Computed values

Task: estimate the DFT-r2SCAN result for a lanthanum substitutional on zirconium complexed with a fluorine substitutional on oxygen in ordered Hf0.5Zr0.5O2 in Pc (polar orthorhombic phase, alternating Hf/Zr (001) layers, charge state 0, O site coordinated by 2 Zr (2.04–2.16 Å) and 1 Hf (2.13 Å)).
Answer: Bader charge on a single O atom at 4.8 Å from the defect centre -1.33 e

Task: estimate the r²SCAN on r²SCAN+rVV10 geometries result for an O atom (bonded to H and C, and to La of the surface; donating an H bond to O) of intact adsorbed MeOH on hydroxylated hexagonal La2O3(0001), with 10.0 OH per nm² (coverage 0.83 per nm²) (remark: one of several forms of this termination; the surface is metastable, as it has a lower form; a bond of the surface opens).
Answer: ground-state Bader charge of O -1.27 e

Q: What does DFT-r2SCAN give for a copper interstitial complexed with a calcium substitutional on hafnium in monoclinic hafnium dioxide in P21/c (charge +1, atom: O with 1 Cu at 1.82 Å, 2 Hf at 2.11 to 2.19 Å and 1 Ca at 2.32 Å, 1.8 Å from the defect)?
A: The ground-state Bader charge of O is -1.15 e and the change in O Bader charge relative to the perfect crystal is 0.15 e.

Task: estimate the r²SCAN on r²SCAN+rVV10 geometries result for a surface O atom (bonded to H and Ga, and to Zr of the adsorbate; donating an H bond to O; 1.4 Å below the adsorbate-free surface's top heavy atom) beside the adsorbed product of the step O-Zr(NMe2)3* + H2O → O-Zr(NMe2)2(OH)* + HNMe2 (earlier: Zr(NMe2)4 binds at O-H and loses NMe2 as HNMe2) on a-InGaZnO4 (6.9 OH/nm²) (at a coverage of 0.86/nm²) (remark: one small patch, and a learned potential made the glass; the surface is metastable, as it has a lower form; the product may have lower forms).
Answer: ground-state Bader charge of O -1.36 e and Bader charge of O with the core hole (hole charge included) -0.87 e

Q: What does DFT-r2SCAN give for a lanthanum substitutional on aluminum complexed with a hafnium substitutional on aluminum in alpha-aluminium oxide (charge +1, atom: O with 2 Al at 1.86 to 1.87 Å, 1 Hf at 2.07 Å and 1 La at 2.55 Å, 2.1 Å from the defect)?
A: The ground-state Bader charge of O is -1.52 e and the change in O Bader charge relative to the perfect crystal is 0.15 e.

Q: What does DFT-r2SCAN give for a silicon substitutional on zirconium complexed with a germanium substitutional on zirconium in monoclinic zirconium oxide in P21/c (charge state -2)?
A: The Bader charge on a single O atom at 0.5 Å from the defect centre is -1.50 e, the Bader charge on a single O atom at 2.5 Å from the defect centre is -1.31 e, the Bader charge on a single Zr atom at 2.6 Å from the defect centre is 2.64 e, the Bader charge on a single O atom at 2.7 Å from the defect centre is -1.51 e, the mean QTAIM charge q(O) of 2 atoms 2.8 Å from the centre of the defect is -1.31 e and the Bader charge on a single O atom at 2.9 Å from the defect centre is -1.49 e.

Q: What does r²SCAN on r²SCAN+rVV10 geometries give for an O atom (in C3H9O4Si; bonded to O and Si) of the adsorbed product of the step O-SiHMe(OEt)* + O3 → O-SiH(OEt)(OOOMe)* (earlier: SiHMe(OEt)2 binds at O-H and loses OEt as EtOH) on (101) surface of α-cristobalite SiO2 with a single-silanol density of 4.9 nm⁻² (at a coverage of 0.61/nm²) (remark: the product may have lower forms)?
A: The ground-state Bader charge of O is -0.84 e.

Task: estimate the r²SCAN on r²SCAN+rVV10 geometries result for a surface O atom (bonded to H and 2 Zn; donating an H bond to O; 0.2 Å above the adsorbate-free surface's top heavy atom) beside reacted iPrOH (split into C3H7O (on Zn) and H (on O)) on (0001) face of wurtzite-structure ZnO after hydroxylation, carrying 5.6 OH bridges per nm² (at a coverage of 0.92/nm²) (remark: the slab has an unscreened polarization field; other products may be lower).
Answer: ground-state Bader charge of O -1.30 e and Bader charge of O with the core hole (hole charge included) -0.83 e

Task: estimate the r²SCAN on r²SCAN+rVV10 geometries result for an O atom (in OH; bonded to H, and to Pd of the surface; accepting an H bond from O) of reacted H2O2 (split into 2 × OH (on Pd)) on bare Pd(111) slab (at a coverage of 0.95/nm²) (remark: other products may be lower).
Answer: ground-state Bader charge of O -1.06 e, Bader charge of O with the core hole (hole charge included) -0.82 e and increase in the adsorbate's Bader electron population with the core hole (an overestimate of the charge transfer) 0.55

Q: What does DFT-r2SCAN give for an arsenic substitutional on germanium complexed with an aluminum substitutional on germanium in rutile germanium oxide in P42/mnm (charge state 0)?
A: The mean QTAIM charge q(O) of 2 atoms 1.2 Å from the centre of the defect is -1.31 e, the mean net Bader charge of 2 oxygen atoms located 2.4 Å from the center of the defect (algebraically lower of 2 site types there) is -1.36 e, the average Bader charge of 2 O atoms 2.4 Å from the defect center (higher-valued of 2 types at that distance) is -1.25 e, the mean net Bader charge of 2 oxygen atoms located 3.1 Å from the center of the defect (algebraically lower of 2 site types there) is -1.39 e, the average Bader charge of 2 O atoms 3.1 Å from the defect center (higher-valued of 2 types at that distance) is -1.23 e and the mean QTAIM charge q(O) of 2 atoms 3.6 Å from the centre of the defect is -1.29 e.

Task: estimate the DFT-r2SCAN result for a vacant oxygen site complexed with an aluminum substitutional on yttrium in bixbyite yttrium(III) oxide (charge state -2, at the Y site coordinated by 6 O at 2.25–2.33 Å) (remark: the vacancy's electrons may be shared out unevenly).
Answer: Bader charge on a single O atom at 2.3 Å from the defect centre -1.59 e, Bader charge on a single O atom at 2.4 Å from the defect centre -1.58 e, Bader charge on a single O atom at 2.8 Å from the defect centre -1.45 e, Bader charge on a single O atom at 2.9 Å from the defect centre -1.45 e, q_Bader(Y) for one atom 3.0 Å from the defect center (lower of 2 distinct values at this distance) 1.93 e and Bader charge on a single Y atom at 3.0 Å from the defect centre, the higher of 2 distinct values there 2.08 e

Task: estimate the r²SCAN on r²SCAN+rVV10 geometries result for an O atom (bonded to H and C, and to Ti of the surface; donating an H bond to Cl) of intact adsorbed EtOH on chlorinated rutile TiO2(110), with 2.6 terminal Cl and 2.6 bridging Cl per nm² (at a coverage of 0.87/nm²).
Answer: ground-state Bader charge of O -1.22 e, Bader charge of O with the core hole (hole charge included) -0.76 e and increase in the adsorbate's Bader electron population with the core hole (an overestimate of the charge transfer) 0.23

Task: estimate the r²SCAN on r²SCAN+rVV10 geometries result for a surface O atom (bonded to H and 3 Mg, and to C of the adsorbate; donating an H bond to O; 0.3 Å above the adsorbate-free surface's top heavy atom) beside intact adsorbed CF2 on MgO with a hydroxylated (111) face carrying bridging OH at an areal density of 13.1 nm⁻² (at a coverage of 1.09/nm²) (remark: at best metastable, as a reacted form is lower).
Answer: ground-state Bader charge of O -1.33 e and Bader charge of O with the core hole (hole charge included) -0.84 e

Q: What does DFT-r2SCAN give for Si on Hf's site next to a vacancy of O in HfSiO4 in I41/amd (charge +2, atom: O with 2 Si at 1.66 to 1.76 Å and 1 Hf at 2.32 Å, 4.3 Å from the defect)?
A: The ground-state Bader charge of O is -1.61 e and the change in O Bader charge relative to the perfect crystal is -0.13 e.

Q: What does r²SCAN on r²SCAN+rVV10 geometries give for an O atom (bonded to H and Si, and to Ru of the surface; donating an H bond to O) of intact adsorbed SiMe3(OH) on Ru(0001)-p(2×2)-O (θ = 1/4, hcp sites) (at a coverage of 0.99/nm²)?
A: The ground-state Bader charge of O is -1.43 e, the Bader charge of O with the core hole (hole charge included) is -0.93 e and the increase in the adsorbate's Bader electron population with the core hole (an overestimate of the charge transfer) is 0.29.

Q: What does DFT-r2SCAN give for Hf on Ga's site next to Zn on Ga's site in beta-Ga2O3 in C2/m (charge 0, on the Ga site with 6 O at 1.94 to 2.07 Å, atom: O with 1 Ga at 1.83 Å, 1 Hf at 1.97 Å and 1 Zn at 2.09 Å, 2.0 Å from the defect)?
A: The ground-state Bader charge of O is -1.29 e and the change in O Bader charge relative to the perfect crystal is 0.01 e.